DFT results

1. Zn adatom on Cu(110): RPBE (remark: the same calculation in r2SCAN+rVV10 missed its lab check on metal adatoms) ΔE_ads from the free atom (negative = exothermic) -0.999 eV
2. single magnesium adatom on the (111) surface of TiN with a full monolayer of oxygen where the next nitrogen layer would be: RPBE (remark: the same calculation in r2SCAN+rVV10 missed its lab check on metal adatoms; an idealized termination) ΔE_ads from the free atom (negative = exothermic) -2.040 eV
3. a single Pt adatom on Ru(0001) under 1.5% of biaxial tension: RPBE (remark: the same calculation in r2SCAN+rVV10 missed its lab check on metal adatoms) ΔE_ads from the free atom (negative = exothermic) -4.730 eV
4. isolated Cu adatom on strained Pt(111) (in-plane ε_xx = ε_yy = −3%): RPBE (remark: the same calculation in r2SCAN+rVV10 missed its lab check on metal adatoms) ΔE_ads from the free atom (negative = exothermic) -2.668 eV
5. Os adatom on Ag(111): RPBE (remark: the same calculation in r2SCAN+rVV10 missed its lab check on metal adatoms) ΔE_ads from the free atom (negative = exothermic) -2.142 eV